Calculated properties

Within r2SCAN+U+rVV10, CaMn2O4 [P21/m] is found to have a largest site-resolved magnetic moment of 3.30 Bohr magnetons, a net magnetization of 0.00 T and a ferromagnetic stabilization energy relative to the lowest competing magnetic order of -59.9 meV per magnetic atom. Measurements on CaMn2O4 (orthorhombic, Pbcm) find an ordered moment of 3.6 μB (for Mn, 4.2 K).
Within G0W0@r2SCAN, before the exciton, SrTa2O6 [Pnma] is found to have a one-shot GW bandgap before subtracting the exciton binding energy of 5.28 eV.